r2SCAN with HSE06 band edges gives B substituting for As (B_As) in cubic ordered In0.25Al0.75As in P-43m (alloy with an ordered atomic arrangement) (remark: not converged with the cell's size) a zero-phonon line energy E_ZPL for capture of an electron by the defect with charge -1 of 1.35 eV, a Franck–Condon shift for electron capture at charge -1 of 0.23 eV, an average phonon energy for electron capture in charge state -1 of 38 meV, a lower-bound Huang-Rhys factor for capture of an electron by the defect with charge -1 of 5.9, a classical activation energy for non-radiative electron capture by a centre of charge -1 of 1.41 eV and an emission FWHM at 300 K for electron capture in charge state -1 of 0.28 eV.
DD-RSH-CAM gives Zr on Al's site in InAl3P4 in P-43m (an ordered alloy) (remark: this method missed its lab check on levels) a zero-phonon transition energy for hole capture by the q = 0 defect of 1.71 eV, a lattice reorganization energy λ (h⁺ capture, initial q = 0) of 0.14 eV, an average vibrational quantum for hole capture by a center of charge 0 of 43 meV, a HR factor S, lower limit (h⁺ capture, charge state 0) of 3.4, a classical barrier height Eb for nonradiative h⁺ capture at q = 0 of 4.26 eV and a PL band maximum ħω_max for radiative capture of a VBM hole in charge state 0 of 1.57 eV.
DD-RSH-CAM predicts that Mn substituting for Ti (Mn_Ti) in rhombohedral BaO3Ti in R3m (remark: this method missed its lab check on levels) has a zero-phonon line energy E_ZPL for capture of an electron by the defect with charge -1 of 3.01 eV, a Franck–Condon shift for electron capture at charge -1 of 1.86 eV, an average phonon energy for electron capture in charge state -1 of 74 meV, a lower-bound Huang-Rhys factor for capture of an electron by the defect with charge -1 of 25.3, a classical activation energy for non-radiative electron capture by a centre of charge -1 of 0.18 eV and a luminescence band maximum for radiative capture of an electron by the defect with charge -1 of 1.15 eV.
r2SCAN with HSE06 band edges predicts that Mn in an interstitial position (Mn_i) in monoclinic ordered Ga0.125Al0.875N in Cm (alloy with an ordered atomic arrangement) (remark: a lower state may be missing) has a zero-phonon line energy E_ZPL for capture of an electron by the defect with charge +2 of 2.70 eV, a Franck–Condon shift for electron capture at charge +2 of 0.55 eV, an average phonon energy for electron capture in charge state +2 of 85 meV, a lower-bound Huang-Rhys factor for capture of an electron by the defect with charge +2 of 6.5, a classical activation energy for non-radiative electron capture by a centre of charge +2 of 2.11 eV and an emission FWHM at 300 K for electron capture in charge state +2 of 0.53 eV.
r2SCAN with HSE06 band edges gives W substituting for La (W_La) in rhombohedral perovskite AlLaO3 a zero-phonon transition energy for hole capture by the q = +2 defect of 2.82 eV, a lattice reorganization energy λ (h⁺ capture, initial q = +2) of 1.70 eV and an emission FWHM at 300 K for hole capture in charge state +2 of 0.76 eV.
r2SCAN with HSE06 band edges predicts that B in an interstitial position (B_i) in orthorhombic CN4Si2 in Aea2 (remark: a lower state may be missing; a charge may not be stable) has a zero-phonon transition energy for hole capture by the q = 0 defect of 3.25 eV, a lattice reorganization energy λ (h⁺ capture, initial q = 0) of 2.11 eV and an emission FWHM at 300 K for hole capture in charge state 0 of 1.02 eV.
r2SCAN with HSE06 band edges gives Au substituting for Hf (Au_Hf) in ordered Hf0.5Zr0.5O2 in P21 (alloy with an ordered atomic arrangement) a zero-phonon transition energy for hole capture by the q = -2 defect of 3.01 eV, a lattice reorganization energy λ (h⁺ capture, initial q = -2) of 1.04 eV, an average vibrational quantum for hole capture by a center of charge -2 of 60 meV, a HR factor S, lower limit (h⁺ capture, charge state -2) of 17.3, a classical barrier height Eb for nonradiative h⁺ capture at q = -2 of 0.93 eV and an emission FWHM at 300 K for hole capture in charge state -2 of 0.65 eV.
HSE06 predicts that Bi on Ga's site in Ga7AlAs8 in F-43m (an ordered alloy, on the 4a site with 4 As neighbours at a mean 2.46 Å) has a zero-phonon transition energy for hole capture by the q = 0 defect of 0.89 eV.